DFT results

r²SCAN run on BaAuBO3 [C2/c] finished: calculated density = 6.59 g/cm^3, cohesive energy per atom = 5.57 eV atom⁻¹
r2SCAN+U run on Ca4MnO5 [P2/m] finished: formation energy from the elements = -3.0 eV atom⁻¹
r²SCAN run on RbPaF6 [Fm-3m] finished: high-frequency dielectric constant ε_∞ (r2SCAN) = 1.66
r²SCAN run on PbTiTeO6 [P312] finished: magnetic moment = 0.0 Bohr magnetons per atom
r2SCAN+U run on MnPF6 [R-3] finished: magnetic moment = 0.0 Bohr magnetons per atom
r2SCAN+rVV10 run on Ag2HgSnS4 [Pmn21] finished: calculated density = 5.67 g/cm^3, energy relative to the most stable decomposition products = 17 meV per atom, cohesive energy per atom = 3.15 eV atom⁻¹ [experiment: Ag2HgSnS4 (orthorhombic): density = 5.774 g/cm³ (calculated from lattice parameters, X-ray)]
r2SCAN+rVV10 run on CsCdI3 [R-3m] finished: V/N = 42 A^3/atom
r²SCAN run on Ba2MnNbO6 [I4/mmm] finished: weight fraction released as O2 in the first step = 1.5 %